DFT results

## scandium–lanthanum neutral-atom pair in isolation, lowest state found, referenced to the free atoms
scalar-relativistic PBE0 results
remark: not checked against measurements
interatomic potential at 0.7 Å: 618.6 eV
interatomic potential at 0.8 Å: 390.2 eV
interatomic potential at 0.9 Å: 257.2 eV
interatomic potential at 1 Å: 169.8 eV
interatomic potential at 1.1 Å: 111.0 eV
interatomic potential at 1.2 Å: 74.08 eV

## argon–platinum neutral-atom pair in isolation, lowest state found, referenced to the free atoms
scalar-relativistic LDA results
remark: not checked against measurements
interatomic potential at 0.3 Å: 8098.6 eV
interatomic potential at 0.35 Å: 5435.9 eV
interatomic potential at 0.4 Å: 3758.8 eV
interatomic potential at 0.45 Å: 2653.1 eV
interatomic potential at 0.5 Å: 1916.8 eV
interatomic potential at 0.6 Å: 1069.2 eV

## beryllium–potassium neutral-atom pair in isolation, lowest state found, referenced to the free atoms
scalar-relativistic PBE0 results
remark: not checked against measurements
interatomic potential at 0.07 Å: 9809.5 eV
interatomic potential at 0.1 Å: 5827.2 eV
interatomic potential at 0.125 Å: 4112.6 eV
interatomic potential at 0.15 Å: 3058.8 eV
interatomic potential at 0.2 Å: 1871.1 eV
interatomic potential at 0.25 Å: 1227.9 eV

## an isolated pair of neutral N and Ni atoms, lowest electronic state found, relative to the separate atoms
scalar-relativistic MP2 results
remark: not checked against measurements
interatomic potential at 0.125 Å: 9503.7 eV
interatomic potential at 0.15 Å: 6877.9 eV
interatomic potential at 0.2 Å: 3897.8 eV
interatomic potential at 0.25 Å: 2401.9 eV
interatomic potential at 0.3 Å: 1588.1 eV
interatomic potential at 0.35 Å: 1106.1 eV

## chlorine–barium neutral-atom pair in isolation, lowest state found, referenced to the free atoms
scalar-relativistic Hartree-Fock results
remark: not checked against measurements
interatomic potential at 1.2 Å: 88.37 eV
interatomic potential at 1.3 Å: 61.30 eV
interatomic potential at 1.4 Å: 42.44 eV
interatomic potential at 1.5 Å: 28.97 eV
interatomic potential at 1.6 Å: 19.52 eV
interatomic potential at 1.8 Å: 7.832 eV

## indium–xenon neutral-atom pair in isolation, lowest state found, referenced to the free atoms
scalar-relativistic MP2 results
remark: not checked against measurements
interatomic potential at 3.25 Å: 0.056 eV
interatomic potential at 3.5 Å: -0.023 eV

## an isolated pair of neutral Mg and Sn atoms, lowest electronic state found, relative to the separate atoms
scalar-relativistic MP2 results
remark: not checked against measurements
interatomic potential at 2 Å: 2.099 eV
interatomic potential at 2.2 Å: 0.480 eV
interatomic potential at 2.4 Å: -0.302 eV

## iron–rhodium neutral-atom pair in isolation, lowest state found, referenced to the free atoms
scalar-relativistic ωB97M-V results
remark: not checked against measurements
interatomic potential at 0.25 Å: 11823.0 eV
interatomic potential at 0.3 Å: 7578.1 eV
interatomic potential at 0.35 Å: 5086.5 eV
interatomic potential at 0.4 Å: 3535.4 eV
interatomic potential at 0.45 Å: 2525.1 eV
interatomic potential at 0.5 Å: 1854.1 eV

## aluminum–gold neutral-atom pair in isolation, lowest state found, referenced to the free atoms
scalar-relativistic LDA results
remark: not checked against measurements
interatomic potential at 2 Å: -3.503 eV

## potassium–thallium neutral-atom pair in isolation, lowest state found, referenced to the free atoms
scalar-relativistic MP2 results
remark: not checked against measurements; lacks spin-orbit coupling, which matters here
interatomic potential at 1 Å: 179.2 eV
interatomic potential at 1.1 Å: 120.2 eV
interatomic potential at 1.2 Å: 82.02 eV
interatomic potential at 1.3 Å: 56.69 eV
interatomic potential at 1.4 Å: 39.59 eV
interatomic potential at 1.5 Å: 27.91 eV

## an isolated pair of neutral Ba and Au atoms, lowest electronic state found, relative to the separate atoms
scalar-relativistic MP2 results
remark: not checked against measurements
interatomic potential at 0.45 Å: 6450.2 eV
interatomic potential at 0.5 Å: 4674.9 eV
interatomic potential at 0.6 Å: 2606.5 eV
interatomic potential at 0.7 Å: 1504.9 eV
interatomic potential at 0.8 Å: 913.0 eV
interatomic potential at 0.9 Å: 569.0 eV

## copper–gallium neutral-atom pair in isolation, lowest state found, referenced to the free atoms
scalar-relativistic LDA results
remark: not checked against measurements
interatomic potential at 2 Å: -2.676 eV

## aluminum–palladium neutral-atom pair in isolation, lowest state found, referenced to the free atoms
scalar-relativistic PBE0 results
remark: not checked against measurements
interatomic potential at 0.5 Å: 1132.1 eV
interatomic potential at 0.6 Å: 644.7 eV
interatomic potential at 0.7 Å: 390.1 eV
interatomic potential at 0.8 Å: 244.7 eV
interatomic potential at 0.9 Å: 155.1 eV
interatomic potential at 1 Å: 97.07 eV

## an isolated pair of neutral Al and Tc atoms, lowest electronic state found, relative to the separate atoms
scalar-relativistic r2SCAN results
remark: not checked against measurements
interatomic potential at 0.5 Å: 1079.5 eV
interatomic potential at 0.6 Å: 607.0 eV
interatomic potential at 0.7 Å: 370.3 eV
interatomic potential at 0.8 Å: 236.6 eV

## carbon–indium neutral-atom pair in isolation, lowest state found, referenced to the free atoms
scalar-relativistic r2SCAN results
remark: not checked against measurements
interatomic potential at 0.15 Å: 9678.6 eV
interatomic potential at 0.2 Å: 5677.4 eV
interatomic potential at 0.25 Å: 3554.0 eV
interatomic potential at 0.3 Å: 2328.1 eV
interatomic potential at 0.35 Å: 1596.6 eV
interatomic potential at 0.4 Å: 1142.4 eV

## potassium–rubidium neutral-atom pair in isolation, lowest state found, referenced to the free atoms
scalar-relativistic Hartree-Fock results
remark: not checked against measurements
interatomic potential at 0.25 Å: 7727.5 eV
interatomic potential at 0.3 Å: 5057.7 eV
interatomic potential at 0.35 Å: 3515.4 eV
interatomic potential at 0.4 Å: 2532.5 eV
interatomic potential at 0.45 Å: 1798.3 eV
interatomic potential at 0.5 Å: 1309.0 eV

## gallium–germanium neutral-atom pair in isolation, lowest state found, referenced to the free atoms
scalar-relativistic PBE0 results
remark: not checked against measurements
interatomic potential at 1.2 Å: 39.94 eV
interatomic potential at 1.3 Å: 25.34 eV
interatomic potential at 1.4 Å: 15.95 eV
interatomic potential at 1.5 Å: 9.777 eV
interatomic potential at 1.6 Å: 5.683 eV
interatomic potential at 1.8 Å: 1.188 eV

## an isolated pair of neutral Fe and Hf atoms, lowest electronic state found, relative to the separate atoms
scalar-relativistic LDA results
remark: not checked against measurements; lacks spin-orbit coupling, which matters here
interatomic potential at 1 Å: 113.6 eV
interatomic potential at 1.1 Å: 63.62 eV
interatomic potential at 1.2 Å: 33.89 eV
interatomic potential at 1.3 Å: 16.12 eV
interatomic potential at 1.4 Å: 5.696 eV
interatomic potential at 1.5 Å: -0.204 eV

## carbon–germanium neutral-atom pair in isolation, lowest state found, referenced to the free atoms
scalar-relativistic LDA results
remark: not checked against measurements
interatomic potential at 0.9 Å: 44.67 eV
interatomic potential at 1 Å: 25.98 eV
interatomic potential at 1.1 Å: 13.82 eV
interatomic potential at 1.2 Å: 5.993 eV
interatomic potential at 1.3 Å: 1.114 eV
interatomic potential at 1.4 Å: -1.772 eV

## an isolated pair of neutral S and In atoms, lowest electronic state found, relative to the separate atoms
scalar-relativistic r2SCAN results
remark: not checked against measurements
interatomic potential at 0.25 Å: 8329.6 eV
interatomic potential at 0.3 Å: 5557.5 eV
interatomic potential at 0.35 Å: 3835.4 eV
interatomic potential at 0.4 Å: 2686.9 eV
interatomic potential at 0.5 Å: 1435.3 eV
interatomic potential at 0.6 Å: 842.6 eV

## selenium–indium neutral-atom pair in isolation, lowest state found, referenced to the free atoms
scalar-relativistic Hartree-Fock results
remark: not checked against measurements
interatomic potential at 1.4 Å: 33.17 eV
interatomic potential at 1.5 Å: 21.50 eV
interatomic potential at 1.6 Å: 13.56 eV
interatomic potential at 1.8 Å: 4.461 eV
interatomic potential at 2 Å: 0.449 eV
interatomic potential at 2.2 Å: -1.056 eV

## calcium–palladium neutral-atom pair in isolation, lowest state found, referenced to the free atoms
scalar-relativistic LDA results
remark: not checked against measurements
interatomic potential at 0.6 Å: 922.0 eV
interatomic potential at 0.7 Å: 531.2 eV
interatomic potential at 0.8 Å: 306.2 eV
interatomic potential at 0.9 Å: 181.9 eV
interatomic potential at 1 Å: 111.2 eV
interatomic potential at 1.1 Å: 68.77 eV

## scandium–cobalt neutral-atom pair in isolation, lowest state found, referenced to the free atoms
scalar-relativistic Hartree-Fock results
remark: not checked against measurements
interatomic potential at 0.5 Å: 1052.4 eV
interatomic potential at 0.6 Å: 541.2 eV
interatomic potential at 0.7 Å: 289.5 eV
interatomic potential at 0.8 Å: 164.8 eV
interatomic potential at 0.9 Å: 99.13 eV
interatomic potential at 1 Å: 61.72 eV

## xenon–osmium neutral-atom pair in isolation, lowest state found, referenced to the free atoms
scalar-relativistic Hartree-Fock results
remark: not checked against measurements; lacks spin-orbit coupling, which matters here
interatomic potential at 1.2 Å: 147.1 eV
interatomic potential at 1.3 Å: 98.56 eV
interatomic potential at 1.4 Å: 66.11 eV
interatomic potential at 1.5 Å: 44.95 eV
interatomic potential at 1.6 Å: 30.97 eV
interatomic potential at 1.8 Å: 15.01 eV